First-principles data

* cubic TaC (100) with a TaN (11-20) [P-62m] overlayer: r2SCAN+rVV10 contact potential difference Φ(TaN) − Φ(TaC) 1.55 eV
* cubic LaSe (100) with a TaN (11-20) [P-62m] overlayer: r2SCAN+rVV10 contact potential difference Φ(TaN) − Φ(LaSe) 2.91 eV
* I41/amd YSi2(001) on Cmcm ZrSi2(010): r2SCAN+rVV10 (remark: the work of separation missed its lab check) contact potential difference Φ(YSi2) − Φ(ZrSi2) 0.51 eV
* orthorhombic NiGe (101) with a cubic Co2MnSi (111) overlayer: r2SCAN+rVV10 (remark: the work of separation and contact potential missed their lab checks) contact potential difference Φ(Co2MnSi) − Φ(NiGe) -0.90 eV